When OsAgCl6 [P4_2/m] is calculated with DFT-HSE06, the calculated minimum direct band gap is 1.68 eV.
We ran r2SCAN+rVV10 on Bi2Mg2La [Cmcm] and found that its enthalpy of formation is -0.6 eV/atom.
We ran DFT-r2SCAN on Pd6RhBa12 [R-3] and found that its ρλ along the worst axis is 47.3 ×10⁻¹⁶ Ω m².
We ran DFT-r2SCAN on ZnSc2Se [Cmcm] and found that its V/N is 20 Å³/atom.
When niobium [Fddd] is calculated with DFT-r2SCAN, the imaginary dielectric function ε_2 (interband only) at 3 eV is 21 and the imaginary dielectric function ε_2 (interband only) at 5 eV is 13.
When HgAsP [R3m] is calculated with GW (G0W0 from r2SCAN), the calculated bandgap energy is 1.0 eV.
We ran DFT-r2SCAN on Pt3Co [P-6m2] and found that its unscreened plasma energy of the conduction electrons is 7.06 eV, its lowest principal unscreened plasma frequency is 5.24 eV, its LSPR quality factor −ε′/ε″ (λ = 633 nm) is 0.62, its percentage of solar radiation absorbed by an opaque slab is 27 %, its visible transmittance T_vis at a film thickness of 10 nm is 18 % and its energy width ΔE of the hyperbolic window is 0.00 eV.
We ran r2SCAN+rVV10 shifted to the HSE06 gap on TaAuCs2S4 [Fddd] and found that its refractive index n (λ → ∞) is 2.16, its electronic contribution to the dielectric constant is 4.67, its index of refraction at 589 nm is 2.28, its optical birefringence (λ → ∞) is 0.168, its birefringence at a wavelength of 589 nm is 0.198 and its Abbe number is 12.